Simulation summary

formula & symmetry & method & result \\
\hline
tetragonal Zn2AgPd & P4/mmm & r2SCAN meta-GGA & nearest neighbours (Pd–Zn) 2.62 Å; nearest neighbours (Ag–Zn) 2.74 Å \\
monoclinic NbRbOBr2Cl2 & C2 & r2SCAN+rVV10 & nearest neighbours (Nb–O) 1.75 Å; nearest neighbours (Nb–Cl) 2.39 Å; nearest neighbours (Nb–Br) 2.56 Å; nearest neighbours (Rb–Cl) 3.31 Å \\
monoclinic Sr2CmOsO6 & P2_1/c & r2SCAN meta-GGA & nearest neighbours (Os–O) 1.97 Å; nearest neighbours (Cm–O) 2.29 Å; nearest neighbours (Sr–O) 2.53 Å \\
monoclinic ordered Hf0.5Ti0.5Se2 & P2/m & r2SCAN+rVV10 & nearest neighbours (Ti–Se) 2.58 Å; nearest neighbours (Hf–Se) 2.65 Å \\
K2Li4BiSb & Pmm2 & r2SCAN+rVV10 & nearest neighbours (Li–Li) 2.79 Å; nearest neighbours (Li–Sb) 2.79 Å; nearest neighbours (Li–Bi) 2.85 Å; nearest neighbours (K–Li) 3.48 Å \\
orthorhombic H4N2SO2 & Fdd2 & r2SCAN+rVV10 & nearest neighbours (N–H) 1.02 Å; nearest neighbours (O–S) 1.44 Å \\
triclinic CuC10N2H8Br4 & P-1 & r2SCAN+rVV10 & nearest neighbours (H–C) 1.08 Å; nearest neighbours (N–C) 1.33 Å; nearest neighbours (C–Br) 1.89 Å; nearest neighbours (N–Cu) 1.96 Å; nearest neighbours (Cu–Br) 2.44 Å \\
monoclinic thallium iron trichloride & C2/c & r2SCAN+U+rVV10 & nearest neighbours (Fe–Cl) 2.42 Å; nearest neighbours (Tl–Cl) 3.30 Å \\